DFT results

* interstitial O at the interfaces of SiO2 on both polar surfaces of Al0.25Ga0.75N, 5.7 Å into the amorphous SiO2 from interface 2, the N face, (000-1), of Al0.25Ga0.75N against SiO2, bonded to 1 O + 1 Si at charge +1, bonded to 1 Ga + 1 Si at charge -2: HSE06 (remark: one site in one model; this method missed its lab check; includes rebonding) vertical level above valence band of Al0.25Ga0.75N (charge +1 to 0) 2.48 eV, relaxation energy after the vertical transition (charge +1 to 0) 2.08 eV, mass-weighted displacement ΔQ between the charge states (+1/0) 8.8 amu^½ Å